monoclinic ZrO2 (space group P21/c), Ga on Zr's site next to a vacancy of O, charge 0, spin 1/2, on the O site with 3 Zr at a mean 2.09 Å, about C1 symmetry, nucleus: O with 1 Ga at 1.91 Å and 2 Zr at 2.04 to 2.16 Å, 4.04 Å from the atom with the most spin by PBEsol on HSE06 geometries (remark: this charge is never the stable one) -> Fermi contact hyperfine coupling a_iso of ¹⁷O -22.6 MHz, anisotropic ¹⁷O hyperfine coupling constant b (A∥ = a + 2b) -2.61 MHz, ¹⁷O quadrupole coupling constant -2.50 MHz, spin-up minus spin-down electron count in the atom's Voronoi cell 0.033 electrons
monoclinic hafnium oxide, Zr_{Hf}–Sc_{Hf}, charge +1, spin 1, about C1 symmetry, nucleus: O with 2 Hf at 2.16 to 2.26 Å and 1 Sc at 2.19 Å, 2.73 Å from the atom with the most spin by DD-PBE0 on HSE06 geometries -> Fermi contact hyperfine coupling a_iso of ¹⁷O -24.3 MHz, anisotropic ¹⁷O hyperfine coupling constant b (A∥ = a + 2b) -56.4 MHz, ¹⁷O quadrupole coupling constant -13.1 MHz, spin-up minus spin-down electron count in the atom's Voronoi cell 0.792 electrons
α-alumina (space group R-3c, No. 167), point defect Hg_{Al}, charge 0, spin 1/2, about C1 symmetry, nucleus: O with 3 Al at 1.82 to 1.94 Å and 1 Hg at 2.08 Å, 3.0 Å from the atom with the most spin by r²SCAN on HSE06 geometries (remark: in a test radical the isotropic part was over 25% off the all-electron value) -> Fermi contact hyperfine coupling a_iso of ¹⁷O -13.7 MHz, anisotropic ¹⁷O hyperfine coupling constant b (A∥ = a + 2b) -14.7 MHz
quartz (silica) (space group P3221, No. 154), K_{i}–Mg_{Si}, charge 0, spin 1/2, about C1 symmetry, nucleus: O with 2 Si at 1.62 Å, 2.54 Å from the atom with the most spin by HSE06 (remark: HSE06, which gave the structure, may spread the hole too far) -> Fermi contact hyperfine coupling a_iso of ¹⁷O -7.27 MHz, anisotropic ¹⁷O hyperfine coupling constant b (A∥ = a + 2b) -7.50 MHz, ¹⁷O quadrupole coupling constant -5.07 MHz, EFG asymmetry parameter η 0.13, spin-up minus spin-down electron count in the atom's Voronoi cell 0.039 electrons, s contribution to the site's PAW-sphere spin magnetisation 0.001 electrons
rock-salt magnesium oxide, Vac_{O}–Li_{Mg}, charge 0, spin 1/2, about C4v symmetry, nucleus: O with 6 Mg at 2.09 to 2.13 Å, 3.67 Å from the atom with the most spin, mean of 4 alike by r²SCAN on HSE06 geometries (remark: in a test radical the isotropic part was over 25% off the all-electron value) -> Fermi contact hyperfine coupling a_iso of ¹⁷O -16.0 MHz, anisotropic ¹⁷O hyperfine coupling constant b (A∥ = a + 2b) -3.16 MHz
anatase titanium dioxide (space group I41/amd, No. 141), point defect Cr_{Ti}, charge +2, spin 1, about Cs symmetry, nucleus: O with 1 Cr at 1.78 Å and 2 Ti at 2.02 Å, 1.78 Å from the atom with the most spin by r²SCAN on HSE06 geometries (remark: a lower, rearranged state exists; the ground state is unsure; in a test radical the isotropic part was over 25% off the all-electron value) -> Fermi contact hyperfine coupling a_iso of ¹⁷O 2.08 MHz, anisotropic ¹⁷O hyperfine coupling constant b (A∥ = a + 2b) -3.61 MHz
beta-Ga2O3 (space group C2/m), Re on Ga's site, charge +1, spin 3/2, on the Ga site with 6 O at a mean 2.00 Å, about Cs symmetry, nucleus: O with 2 Ga at 1.86 to 1.98 Å and 1 Re at 2.00 Å, 2.0 Å from the atom with the most spin, mean of 2 alike by r²SCAN on HSE06 geometries (remark: in a test radical the isotropic part was over 25% off the all-electron value) -> Fermi contact hyperfine coupling a_iso of ¹⁷O -6.46 MHz, anisotropic ¹⁷O hyperfine coupling constant b (A∥ = a + 2b) -3.25 MHz
IGZO (space group P2/m, No. 10), Vac_{In}–W_{In}, Ga and Zn ordered in rows, charge -1, spin 1/2, on the In site with 6 O at a mean 2.19 Å and the In site with 6 O at a mean 2.19 Å, about C1 symmetry, nucleus: O with 1 W at 1.92 Å, 1 Ga at 1.96 Å and 1 In at 2.23 Å, 1.92 Å from the atom with the most spin by DD-PBE0 on HSE06 geometries (remark: sensitive to the k-mesh) -> Fermi contact hyperfine coupling a_iso of ¹⁷O 2.08 MHz, anisotropic ¹⁷O hyperfine coupling constant b (A∥ = a + 2b) -6.80 MHz, ¹⁷O quadrupole coupling constant 2.87 MHz, spin-up minus spin-down electron count in the atom's Voronoi cell 0.051 electrons